* palladium diselenide (#61), uniaxial [100] strain of -2%: PBEsol total energy per atom referenced to zero strain 1.167 meV/atom, stress along the uniaxial loading direction (positive for tension) -1.354 GPa
* AgNa2AsSe4 (#82): rev-vdW-DF2 heat of formation -0.45 eV/atom
* ThCaRb2S4 (#10): optB88-vdW heat of formation -2.06 eV/atom
* HgCd4STe4 (R3m): PBEsol V/N 32.2 Å³/atom
* PbMg2GeN4 (#31): r2SCAN V/N 13.3 Å³/atom
* BiMn2BaAs (#107): SevenNet-0 (machine-learned potential) (remark: not the ground state) heat of formation -0.38 eV/atom
* TiCu4Te2S2 (#42): PBEsol (remark: doubtful) mean electronic dielectric constant ε∞ 12.26, n∞ (orientational average) 3.502
* BiSrAsO6 (#149), +2.4% equibiaxial strain in (0001): HSE06 theoretical Eg 2.89 eV
* Ga2Ti3Zr3P (#189): PBEsol (remark: without LO-TO splitting) highest optical phonon frequency at Γ 409 1/cm
* GeBiTe3 (#148), uniaxial [1-100] strain of +3%: r2SCAN+D3(BJ) (remark: without LO-TO splitting) highest optical phonon frequency at Γ 289 1/cm
* Sc2CS (#160), -1% equibiaxial strain in (0001): r2SCAN V/N 15.2 Å³/atom
* Cu5Ti (#216): MACE-MPA-0 (machine-learned potential) V/N 12.9 Å³/atom
* Ta2PtS3Se3 (#156): rVV10 lowest optical-branch frequency at the BZ center (negative for an imaginary mode) 19.29 1/cm
* PbPt2Zr2Si (#160): PBEsol (remark: doubtful) mean electronic dielectric constant ε∞ 18.19, n∞ (orientational average) 4.265
* MgCaRb2F6 (#225), under 1.5 GPa: HISS (remark: without LO-TO splitting) highest optical phonon frequency at Γ 495 1/cm
* Al2NP (Pmc21): WC heat of formation -0.95 eV/atom
* Hg4Se3Te (#160), -2.4% equibiaxial strain in (11-20): PBEsol total energy per atom referenced to zero strain 7.624 meV/atom, average in-plane normal stress (+ tensile, − compressive) -1.717 GPa
* FeVF6 (#148), -2% equibiaxial strain in (0001): r2SCAN largest local magnetic moment (spin contribution) 4.098 μ_B
* Pt2Ir (#164): PBEsol (remark: without LO-TO splitting) highest optical phonon frequency at Γ 176 1/cm
* TaScC2 (#166): HSE12 theoretical Eg 0.00 eV
* PbPdF6 (#148): HSE06 (remark: doubtful: it relaxed to a cell whose proportions differ from the given one's by over 8%) θD^el 174.3 K
* Sn2Si5Ge (#6): r2SCAN ρ 3.914 g/cm³, average nearest-neighbor distance ⟨dNN⟩ 2.430 angstrom, cell parameter a 7.044 angstrom, cell parameter along the b axis 4.068 angstrom, c lattice constant 7.071 angstrom, cell angle beta (conventional cell) 109.4 °
* Zn2GeSiP4 (I-42m), on the lattice of Zn2GeSiAs4: HISS+SOC theoretical Eg 1.08 eV
* Sc2CuAgSn2S6 (Cm), +2% uniaxial strain along [100], other dimensions held: PBEsol (remark: doubtful) static dielectric constant ε0 37.5
* AuLaSe2 (#58), -4.5% equibiaxial strain in (010): PBEsol total energy per atom referenced to zero strain 11.90 meV/atom, average in-plane normal stress (+ tensile, − compressive) -1.598 GPa
* NiMoTi2 (#123): HSE06 V/N 14.5 Å³/atom
* zircon-type bismuth orthovanadate, +0.75% equibiaxial strain in (001): vdW-DF-cx total energy per atom referenced to zero strain 0.913 meV/atom, average in-plane normal stress (+ tensile, − compressive) 1.300 GPa
* BiYLi2Te4 (#10): rev-vdW-DF2 bulk modulus K 35 GPa
* θ-manganese mononitride: SCAN DOS within ~0.4 eV of EF 0.302 states/eV per atom, largest local magnetic moment (spin contribution) 3.580 μ_B; vs experiment: MnN (θ, tetragonally distorted rocksalt, I4/mmm): ordered moment = 3.3 μB (for Mn, 298 K, neutron powder diffraction)
* arsenic(III) fluoride (#33), under 3 GPa: HSE06+D3(BJ) lowest optical-branch frequency at the BZ center (negative for an imaginary mode) 28.61 1/cm
* SnZnCu2S3Se (#1), uniaxial [010] strain of -1%: PET-OMAD-S+D3(BJ) (machine-learned potential) V/N 19.5 Å³/atom
* Mg2PSb3 (Cmc21): PBEsol heat of formation 0.02 eV/atom